Crystal & Symmetry & Method & Total energy with respect to the P3m1 configuration with 6% unlike-atom pairs [meV atom⁻¹] \\
\hline
Mo2Se3Te & P-3m1 & r²SCAN+D3(BJ) & 1.176 \\